Simulation summary

crystal	theory	remark	thermochemical threshold Eth(0 K) [eV]
gas-phase dissociative ionization e⁻ + AlMe(OiPr) → Al(OiPr) + CH3⁺ + 2 e⁻	r²SCAN-D4//ωB97X-D3(BJ)	not checked against measurements	11.64